Computed values

Within DFT (r2SCAN), a defect pair of H at an interstitial site and a Si-site vacancy in α-quartz SiO2 (space group P3_221) (charge +1, C1 symmetry, atom: the defect's H, with 1 O as neighbours) (remark: further local modes may be missing; may depend on the cell's size and k-points) is found to have a largest principal self-force constant with all other atoms frozen of 50.6 eV/Å², a middle eigenvalue of the on-site force-constant matrix with all other atoms held fixed of 1.98 eV/Å², a self-force constant along the softest principal axis with the rest of the lattice frozen of 0.45 eV/Å² and a ΔZPE (H − D, harmonic approximation) of 84 meV.

Within DFT (r2SCAN), a defect pair of a C interstitial and a B-for-C substitution in 4H-SiC (4H polytype, charge -1, Cs symmetry, atom: the defect's B, with 1 C and 2 Si as neighbours) is found to have a largest principal self-force constant with all other atoms frozen of 47.1 eV/Å², a middle eigenvalue of the on-site force-constant matrix with all other atoms held fixed of 27.8 eV/Å² and a self-force constant along the softest principal axis with the rest of the lattice frozen of 7.73 eV/Å².

Within DFT (r2SCAN), Sn on Si's site next to interstitial Si in diamond cubic Si (space group Fd-3m) (charge +2, C2v symmetry, atom: the defect's Si, with 9 Si and 1 Sn as neighbours) is found to have a largest principal self-force constant with all other atoms frozen of 6.51 eV/Å², a middle eigenvalue of the on-site force-constant matrix with all other atoms held fixed of 5.60 eV/Å² and a self-force constant along the softest principal axis with the rest of the lattice frozen of 5.55 eV/Å².

Within DFT (r2SCAN), Al on Hf's site next to Si on Hf's site in HfO2 (space group Pca21) (charge -3, C1 symmetry, atom: the defect's Si, with 3 O and 1 Hf as neighbours) is found to have a largest principal self-force constant with all other atoms frozen of 30.5 eV/Å², a middle eigenvalue of the on-site force-constant matrix with all other atoms held fixed of 25.5 eV/Å² and a self-force constant along the softest principal axis with the rest of the lattice frozen of 18.7 eV/Å².

A defect pair of an O interstitial and H at an interstitial site in α-Al2O3 (charge +1, C1 symmetry, atom: the defect's O, with 1 H, 1 O and 2 Al as neighbours) was studied in DFT (r2SCAN), where its largest principal self-force constant with all other atoms frozen equals 33.9 eV/Å², its middle eigenvalue of the on-site force-constant matrix with all other atoms held fixed equals 18.2 eV/Å² and its self-force constant along the softest principal axis with the rest of the lattice frozen equals 13.7 eV/Å².

C on Si's site next to Mg on Si's site in beta-Si3N4 (space group P63/m) (charge 0, C1 symmetry, atom: the defect's C, with 3 N as neighbours) was studied in DFT (r2SCAN) (remark: further local modes may be missing), where its largest principal self-force constant with all other atoms frozen equals 64.1 eV/Å², its middle eigenvalue of the on-site force-constant matrix with all other atoms held fixed equals 45.7 eV/Å² and its self-force constant along the softest principal axis with the rest of the lattice frozen equals 19.7 eV/Å².